Calculations on one impact of a neutral 5 eV Ar atom on (0001) facet of a graphite crystal (incident angle 60° (0° = normal), undeflected path 1.42 Å from one C and 1.17 Å from a second, both in the top layer, sample at 0 K, depths referenced to the topmost host atom, negative outward) with r2SCAN molecular dynamics (remark: the total energy wasn't well conserved; one trajectory, not a mean) yield a rise in potential energy 72.8 fs into the simulation of 1.00 eV, a rise in potential energy 88.4 fs into the simulation of 0.85 eV, a rise in potential energy 104 fs into the simulation of 0.71 eV, a rise in potential energy 119.6 fs into the simulation of 0.65 eV, a rise in potential energy 150.7 fs into the simulation of 0.56 eV and a rise in potential energy 166.3 fs into the simulation of 0.51 eV. With r2SCAN molecular dynamics, we obtain for one impact of a neutral 8 eV He atom on bare (100) face of W (normally incident, aimed 1.41 Å from one top-layer W atom and 1.74 Å from another, substrate temperature 0 K, depths relative to the highest substrate atom, negative above it) (remark: the total energy wasn't well conserved; one trajectory, not a mean) a rise in potential energy 24.2 fs into the simulation of 6.82 eV, a rise in potential energy 27.3 fs into the simulation of 4.86 eV, a rise in potential energy 36.1 fs into the simulation of 1.28 eV, a rise in potential energy 39.7 fs into the simulation of 0.64 eV, a rise in potential energy 43.2 fs into the simulation of 0.39 eV and a rise in potential energy 50 fs into the simulation of 0.34 eV. Calculations on one impact of a neutral 50 eV Ar atom on F-terminated Si(100)-(2×1) (one F per dimer atom) (incident along the normal, on a line that passes 1.31 Å from Si 2.5 Å below the top and 0.63 Å from Si 3.9 Å below the top, slab at 0 K, depths below the host's highest atom, negative above it) with r2SCAN molecular dynamics (remark: one trajectory, not a mean) yield a rise in potential energy 26.2 fs into the simulation of 2.10 eV, a rise in potential energy 30.5 fs into the simulation of 4.73 eV, a rise in potential energy 48 fs into the simulation of 23.49 eV, a rise in potential energy 56 fs into the simulation of 15.84 eV, a rise in potential energy 221 fs into the simulation of 19.73 eV and a rise in potential energy 326 fs into the simulation of 15.48 eV. With r2SCAN molecular dynamics, we obtain for one impact of a neutral 35 eV Ar atom on clean m-HfO$_2$($\bar{1}$11) (incident along the normal, aimed at a point 0.1 Å from the middle of the widest gap between the top atoms, on a line that passes 0.30 Å from O 2.0 Å below the top and 1.78 Å from Hf 1.5 Å below the top, slab at 0 K, depths below the host's highest atom, negative above it) (remark: one trajectory, not a mean) a rise in potential energy 28.9 fs into the simulation of 17.42 eV, a rise in potential energy 39.9 fs into the simulation of 21.24 eV, a rise in potential energy 83.1 fs into the simulation of 21.47 eV, a rise in potential energy 115.8 fs into the simulation of 21.56 eV, a rise in potential energy 130.3 fs into the simulation of 18.72 eV and a rise in potential energy 158.8 fs into the simulation of 19.50 eV. With r2SCAN molecular dynamics, we obtain for one impact of a neutral 14.3 eV Xe atom on bare (111) face of Pt (incident angle 45° (0° = normal), undeflected path 1.37 Å from one Pt and 0.74 Å from a second, both in the top layer, sample at 0 K, depths referenced to the topmost host atom, negative outward) (remark: one trajectory, not a mean) a rise in potential energy 337.4 fs into the simulation of 1.89 eV.